{"formula": "Pt₂Ni₃Ge₂Si₃", "sg": "P3m1", "xc": "TPSS", "remark": "doubtful: it includes the strain energy of another functional's geometry", "formation energy from the elements [eV atom⁻¹]": -0.06}
{"formula": "Ag₂PbAsI", "sg": "P3m1", "xc": "r²SCAN+rVV10", "formation energy from the elements [eV atom⁻¹]": -0.20}
{"formula": "hafnium(IV) oxide", "sg": "P3₂21", "xc": "SevenNet-l3i5+D3(BJ) (machine-learned potential)", "remark": "doubtful", "formation energy from the elements [eV atom⁻¹]": -3.22, "measured": "HfO2 (phase not stated): formation enthalpy -271 kcal/mol (298 K)"}
{"formula": "cubic perovskite YAlO3", "sg": "Pm-3m", "xc": "GGA-PBE", "formation energy from the elements [eV atom⁻¹]": -3.17, "measured": "YAlO3 (perovskite, Pnma): formation enthalpy -1813.4 kJ/mol (298 K)"}
{"formula": "Sr₂NiOsO₆", "sg": "P4/mmm", "xc": "GGA-PBE", "formation energy from the elements [eV atom⁻¹]": -1.70}
{"formula": "InGa₂AlSb₄", "sg": "R3m", "xc": "PBE+D3(BJ)", "remark": "doubtful: it includes the strain energy of another functional's geometry", "formation energy from the elements [eV atom⁻¹]": -0.06}
{"formula": "SiGe", "sg": "Cm", "xc": "PET-OMAD-S (machine-learned potential)", "formation energy from the elements [eV atom⁻¹]": 0.01}
{"formula": "Na₃PS₂Se₂", "sg": "Fmm2", "xc": "GGA-PBE", "formation energy from the elements [eV atom⁻¹]": -0.83}
{"formula": "Pb2ZnO3", "sg": "P4mm", "xc": "rev-vdW-DF2", "formation energy from the elements [eV atom⁻¹]": -1.20}
{"formula": "cubic zirconium(IV) oxide", "sg": "Fm3̄m", "xc": "LDA", "remark": "doubtful: it includes the strain energy of another functional's geometry", "formation energy from the elements [eV atom⁻¹]": -3.84, "measured": "ZrO2 (α, monoclinic, P21/c): formation enthalpy -263.04 kcal/mol (single crystal, 298.15 K)"}
{"formula": "ScLuGa2O6", "sg": "P-3m1", "xc": "GGA-PBE", "formation energy from the elements [eV atom⁻¹]": -2.73}
{"formula": "ditantalum pentoxide", "sg": "Pmm2", "xc": "LDA", "formation energy from the elements [eV atom⁻¹]": -3.21, "measured": "Ta2O5 (phase not stated): formation enthalpy -2090 kJ/mol (298 K)"}
{"formula": "Ca8ZnCuO10", "sg": "R-3m", "xc": "MACE-MPA-0 (machine-learned potential)", "formation energy from the elements [eV atom⁻¹]": -2.64}
{"formula": "MnCoNi₂B₂", "sg": "Fmm2", "xc": "rVV10", "formation energy from the elements [eV atom⁻¹]": -0.21}
{"formula": "CaCdPF", "sg": "P4/nmm", "xc": "GGA-PBE", "formation energy from the elements [eV atom⁻¹]": -1.74}
{"formula": "ZrSiC₂", "sg": "P3m1", "xc": "r²SCAN", "formation energy from the elements [eV atom⁻¹]": -0.17}